Within GGA-PBE, a neutral zinc antisite on the cadmium site (site 3 of 3) in Cd₃Zn₃S₅Se (#156) (36-site supercell, all Δμ = 0 relative to the elemental phases) (remark: doubtful: it includes the strain energy of another functional's geometry) is found to have a formation energy of -0.60 eV. A neutral carbon antisite on the nitrogen site (site 2 of 5) in Hf₂Zr₄CN₅ (#156) (36-site supercell, all Δμ = 0 relative to the elemental phases) was studied in PET-MAD-S 1.6 (machine-learned potential), where its formation energy equals 1.60 eV. Within MACE-MPA-0 (machine-learned potential), a neutral tantalum antisite on the hafnium site in Hf₂Ta₃C₅ (#12) (30-site supercell, all Δμ = 0 relative to the elemental phases) is found to have a formation energy of 0.89 eV. A neutral Rh-on-Ir antisite (site 1 of 2) in Ir3Rh (I4/mmm) (32-atom cell, Rh-rich) was studied in DFT-LDA (remark: doubtful: it includes the strain energy of another functional's geometry), where its formation energy equals -0.06 eV. A neutral tellurium vacancy defect (site 4 of 5) in Sb₆SeTe₈ (#8) (30-site supercell, all Δμ = 0 relative to the elemental phases) was studied in PET-MAD-S 1.6 (machine-learned potential) (remark: doubtful: it includes the strain energy of another functional's geometry), where its formation energy equals 1.42 eV. Neutral hydrogen at an interstitial site in Ir (36-site supercell, all Δμ = 0 relative to the elemental phases) was studied in DFT-LDA (remark: doubtful: it includes the strain energy of another functional's geometry), where its formation energy equals 0.26 eV. A neutral antimony vacancy defect (site 1 of 3) in GeBiSb₃Te₇ (#156) (36-site supercell, all Δμ = 0 relative to the elemental phases) was studied in DFT-LDA (remark: doubtful: it includes the strain energy of another functional's geometry), where its formation energy equals 2.01 eV. Neutral oxygen at an interstitial site in InGa₃S₄ (#156) (32-site supercell, all Δμ = 0 relative to the elemental phases) was studied in r²SCAN+D3(BJ), where its formation energy equals -2.49 eV. A neutral germanium antisite on the tellurium site (site 3 of 3) in PbGe₃Te₄ (#8) (24-site supercell, all Δμ = 0 relative to the elemental phases) was studied in AM05 (remark: doubtful: it includes the strain energy of another functional's geometry), where its formation energy equals 1.57 eV. Within rev-vdW-DF2, a neutral tellurium vacancy defect in CrSeTe (#156) (27-site supercell, all Δμ = 0 relative to the elemental phases) is found to have a formation energy of 1.48 eV. Within GGA-PBEsol, a neutral germanium antisite on the silicon site (next to 4 Ge) in Ge₅Si₂ (#2) (in the germanium-rich limit, using a cell of 28 atoms) is found to have a formation energy of 0.02 eV. Within PBE+D4, a neutral antimony vacancy defect (next to 3 Ga and 1 In) in InGaAlSb₃ (#156) (24-site supercell, all Δμ = 0 relative to the elemental phases) (remark: doubtful: the cell isn't fully relaxed) is found to have a formation energy of 2.18 eV. A neutral Ba vacancy in Ba2ZrTiO6 (Fm-3m) (40-atom cell, from the pure elements) was studied in GGA-PBE, where its formation energy equals 8.32 eV. Neutral xenon at an interstitial site in Na₄Br₃Cl (#123) (+1% biaxial (001) strain, 32-atom supercell, elemental reference states) was studied in PET-OMat-S (machine-learned potential), where its formation energy equals 3.06 eV. Within PET-OMAD-S (machine-learned potential), a neutral tellurium vacancy defect (next to 4 Mg) in MgCdZnTe₃ (#156) (48-site supercell, all Δμ = 0 relative to the elemental phases) is found to have a formation energy of 3.28 eV. A neutral carbon vacancy defect (site 2 of 2) in Ti₂CN (#164) (48-site supercell, all Δμ = 0 relative to the elemental phases) was studied in GGA-PBEsol, where its formation energy equals 1.07 eV. Within DFT-LDA, a neutral aluminum vacancy defect in GaAlO₃ (#155) (40-site supercell, all Δμ = 0 relative to the elemental phases) (remark: doubtful: it includes the strain energy of another functional's geometry) is found to have a formation energy of 12.84 eV. A neutral Al interstitial in GaAlN2 (Cm) (36-atom cell, from the pure elements) was studied in GGA-PBEsol, where its formation energy equals 7.10 eV. Within GGA-PBEsol, a neutral Al-on-Mg antisite in MgMo4Al (C2/m) (36-atom cell, from the pure elements) is found to have a formation energy of -1.45 eV. A neutral bismuth vacancy defect in maldonite (Au₂Bi) (in the bismuth-rich limit, using a cell of 24 atoms) was studied in PET-MAD-S 1.6 (machine-learned potential), where its formation energy equals 0.72 eV. Within r2SCAN meta-GGA, a neutral thallium antisite on the nickel site in Ni₂TlS₂ (#139) (25-site supercell, all Δμ = 0 relative to the elemental phases) is found to have a formation energy of 2.28 eV. Within PET-OMAD-S (machine-learned potential), a neutral gallium vacancy defect (site 3 of 4) in SnGa₄Se₇ (#7) (24-site supercell, all Δμ = 0 relative to the elemental phases) is found to have a formation energy of 2.71 eV. Within r2SCAN meta-GGA, a neutral Li vacancy (site 2 of 2) in Li3CrO4 (Pmn21) (32-atom cell, from the pure elements) (remark: doubtful: it includes the strain energy of another functional's geometry) is found to have a formation energy of 3.17 eV. A neutral Br interstitial in Cs2Ge2Br3I3 (Cm) (30-atom cell, from the pure elements) was studied in PBE+D3(BJ) (remark: doubtful: it includes the strain energy of another functional's geometry), where its formation energy equals 0.27 eV. A neutral Si vacancy (next to 2 Mo, 5 Si and 3 W) in WMoSi4 (C2/m) (36-atom cell, from the pure elements) was studied in PET-OMAD-S (machine-learned potential), where its formation energy equals 2.24 eV. Within GGA-PBE, a neutral Nb vacancy (site 2 of 2) in Nb3SnS8 (Imm2) (24-atom cell, from the pure elements) (remark: doubtful: it includes the strain energy of another functional's geometry) is found to have a formation energy of 3.14 eV. A neutral molybdenum antisite on the selenium site (site 2 of 3) in TaMoSe₃Te (#156) (24-site supercell, all Δμ = 0 relative to the elemental phases) was studied in DFT-LDA (remark: doubtful: it includes the strain energy of another functional's geometry), where its formation energy equals 3.76 eV. Within r2SCAN meta-GGA, a neutral zinc antisite on the cadmium site in Mg₂CdZn₃O₆ (#156) (48-site supercell, all Δμ = 0 relative to the elemental phases) is found to have a formation energy of -0.53 eV. A neutral Sn-on-Cd antisite in CdSn2Te3 (P-3m1) (24-atom cell, from the pure elements) was studied in PET-OMAD-S (machine-learned potential), where its formation energy equals 0.00 eV. Within r2SCAN meta-GGA, a neutral hafnium vacancy defect in L12 HfIr₃ (in the hafnium-rich limit, using a cell of 32 atoms) is found to have a formation energy of 6.65 eV. Within GGA-PBE, a neutral Al vacancy in NiCuAl (Imm2) (27-atom cell, from the pure elements) (remark: doubtful) is found to have a formation energy of 2.27 eV. A neutral native selenium interstitial in Ga₈Se₇S (#156) (48-site supercell, all Δμ = 0 relative to the elemental phases) was studied in PET-OMat-S+D3(BJ) (machine-learned potential), where its formation energy equals 1.64 eV.